Calculated properties

Nb11Mo (Immm, #71) / DFT-PBEsol / near-Fermi-level density of states (DOS, window half-width ≈ 0.4 eV) 1.300 states/eV per atom
CoAg2Sb8 (P-1, #2), with the lattice vectors of CoNi2Sb8 / DFT-PBEsol / near-Fermi-level density of states (DOS, window half-width ≈ 0.4 eV) 0.441 states/eV per atom
V3Se (I-42m), +3% uniaxial strain along [001] / SCAN+rVV10 / near-Fermi-level density of states (DOS, window half-width ≈ 0.4 eV) 0.819 states/eV per atom
YSc3Pd8Cu4 (Immm), +0.75% uniaxial strain along [001] / DFT-r2SCAN / near-Fermi-level density of states (DOS, window half-width ≈ 0.4 eV) 0.302 states/eV per atom / strain energy per atom 0.296 meV/atom / uniaxial stress (tension positive) 0.951 GPa
Sr4Mg4Ga3Sn (Pm) / HLE17 / near-Fermi-level density of states (DOS, window half-width ≈ 0.4 eV) 0.604 states/eV per atom
BaFeCoP2 (C2, #5) / BEEF-vdW / near-Fermi-level density of states (DOS, window half-width ≈ 0.4 eV) 0.570 states/eV per atom
Ca2LuNi7P3 (I-4m2), on the lattice of Ca2LuPt7P3 / DFT-r2SCAN / near-Fermi-level density of states (DOS, window half-width ≈ 0.4 eV) 0.638 states/eV per atom
C26H12Br4FeO2S12 (C2/c, #15), under biaxial strain of -1% in the (001) plane / DFT-r2SCAN / near-Fermi-level density of states (DOS, window half-width ≈ 0.4 eV) 0.096 states/eV per atom / near-E_F spin polarization -28.81 % / largest single-site spin moment (m_max) 3.841 μB
Sc6Bi2SbS3 (C2/m), on the lattice of Sc6Bi2SbSe3 / DFT-r2SCAN / near-Fermi-level density of states (DOS, window half-width ≈ 0.4 eV) 0.511 states/eV per atom
Ti8P2Sb5As (Fmm2) / DFT-r2SCAN / near-Fermi-level density of states (DOS, window half-width ≈ 0.4 eV) 0.689 states/eV per atom
LaFeIrSi2 (F222, #22), chemically ordered, I-4m2 / DFT-r2SCAN / near-Fermi-level density of states (DOS, window half-width ≈ 0.4 eV) 0.496 states/eV per atom
rhombohedral B13C2 / DFT (LDA) / near-Fermi-level density of states (DOS, window half-width ≈ 0.4 eV) 0.218 states/eV per atom
C10H8Cl2AuI2N2 (P-1, #2) / DFT-PBEsol (remark: doubtful: a missing or small moment may come from starting with too little spin, or none) / near-Fermi-level density of states (DOS, window half-width ≈ 0.4 eV) 0.110 states/eV per atom
delta-Ni2Si / DFT-r2SCAN / near-Fermi-level density of states (DOS, window half-width ≈ 0.4 eV) 0.392 states/eV per atom
SnPt2MoSe8 (P2/m, #10) / r²SCAN+rVV10 / near-Fermi-level density of states (DOS, window half-width ≈ 0.4 eV) 0.339 states/eV per atom
HfZrTi6N8 (Fmmm, #69) / DFT-PBEsol / near-Fermi-level density of states (DOS, window half-width ≈ 0.4 eV) 0.394 states/eV per atom
LaIrSi (P2_13, #198) / revTPSS / near-Fermi-level density of states (DOS, window half-width ≈ 0.4 eV) 0.402 states/eV per atom
NbVIr10 (C2/m, #12) / HISS / near-Fermi-level density of states (DOS, window half-width ≈ 0.4 eV) 0.429 states/eV per atom
NbVPt2 (P4/mmm, #123) / DFT-PBEsol (remark: doubtful) / near-Fermi-level density of states (DOS, window half-width ≈ 0.4 eV) 0.759 states/eV per atom
ordered Hf0.5Zr0.5C (P6_3/mmc, #194) / revTPSS / near-Fermi-level density of states (DOS, window half-width ≈ 0.4 eV) 0.189 states/eV per atom
In3B3N4As2 (Amm2, #38) / vdW-DF-cx (remark: doubtful) / near-Fermi-level density of states (DOS, window half-width ≈ 0.4 eV) 0.190 states/eV per atom
WSTe (F-43m) / AM05 / near-Fermi-level density of states (DOS, window half-width ≈ 0.4 eV) 0.632 states/eV per atom
W5MoN6 (P3m1, #156), under biaxial strain of +2% in the (0001) plane / DFT-r2SCAN / near-Fermi-level density of states (DOS, window half-width ≈ 0.4 eV) 0.676 states/eV per atom / strain energy per atom 12.23 meV/atom / ⟨σ_∥⟩ (tension positive) 8.009 GPa
W2TiMoTe8 (Pmm2) / rev-vdW-DF2 / near-Fermi-level density of states (DOS, window half-width ≈ 0.4 eV) 0.481 states/eV per atom